Calculated properties

Task: estimate the DFT-HSE06 result for CsLaCdTe3 (No. 63).
Answer: calculated least direct gap 2.45 eV and calculated band gap with spin-orbit coupling 2.15 eV